Simulation summary

1. In4GaSb5 [Cm], Cd substituting for In (site 3 of 4), 1 in 12: PBEsol substitution energy E$_{sub}$ 0.48 eV
2. Cu$_5$W [P6$_3$22, No. 182]: MACE-MPA-0 (machine-learned potential) ΔE$_f$ 0.32 eV/atom
3. N$_2$NbTa(100) surface [Imm2, No. 44], 5.9 Å thick: PBE E$_{vac}$ − E$_F$ 4.20 eV
4. NiPt(11$\bar{2}$0) surface [R$\bar{3}$m, No. 166], 5.3 Å thick: PBEsol density of electronic states g(E) within roughly 0.2 eV on either side of the Fermi level 1.771 states/eV per atom, spin polarization near the Fermi level -69.85 %, largest atomic spin magnetic moment 0.935 μ_B